Calculations on the (100) surface of AsKNa2O4 (I-42m, No. 121) (slab thickness = 11.5 Å) with LDA yield an IP of 6.27 eV.

With r²SCAN+SOC, we obtain for the (100) surface of BiO2TeY (I4mm, No. 107) (slab thickness = 7.8 Å) an IP of 4.08 eV.

Calculations on a freestanding sheet of portlandite (CaH2O2) (3L) with optB86b-vdW yield an IP of 4.93 eV.

With PBE+D3(BJ), we obtain for a freestanding sheet of BiSb5Te9 (Cm, No. 8) (1 monolayer) an IP of 4.97 eV.

Calculations on the (11-20) surface of ordered Ba0.5Sr0.5F2 (R-3m, No. 166) (slab thickness = 8.6 Å) with HSE06@PBE yield an IP of 8.24 eV.

Calculations on Ga substituting for Bi (site 2 of 4) in a sheet of Bi4SSe5 (1 in 8) with PBE0@PBE yield an IP of 6.56 eV.

Calculations on a freestanding sheet of BiSbSeTe2 (C2/m, No. 12) (1 monolayer) with HSE06 yield an IP of 5.45 eV.

With LDA, we obtain for the (100) surface of ordered AlP0.8As0.2 (I-4, No. 82) (slab thickness = 8.8 Å) an IP of 5.21 eV.

With r2SCAN, we obtain for the (001) surface of GeMgO2 (Pnma, No. 62) (slab thickness = 5.0 Å) an IP of 6.23 eV.

Calculations on the (11-20) surface of Li2TaNbO6 (R-3) (5.2 Å film) with WC yield an IP of 6.61 eV.

With r²SCAN+rVV10, we obtain for a freestanding sheet of Bi2GeTe4 (R3m, No. 160) (2L) (remark: doubtful) an IP of 5.42 eV.

With PBE, we obtain for the (001) surface of aluminum phosphate (P2_1, No. 4) (slab thickness = 9.0 Å) an IP of 7.78 eV.

Calculations on the (11-20) surface of GeSi2 (P3m1, No. 156) (H-terminated 3.9 Å slab) with HSE06@PBE yield an IP of 5.44 eV.

With RPBE+D3, we obtain for a freestanding sheet of ordered Cd0.5Zn0.5Cl2 (C2/m, No. 12) (3L) an IP of 7.74 eV.

Calculations on the (100) surface of ordered Sn0.5Si0.5O2 (P-42_1m, No. 113) (slab thickness = 4.5 Å) with PBEsol+D3(BJ) yield an IP of 7.97 eV.

With PBE+D3, we obtain for the (100) surface of BiLaOSe2 (P4/nmm, No. 129) (slab thickness = 4.1 Å) an IP of 5.29 eV.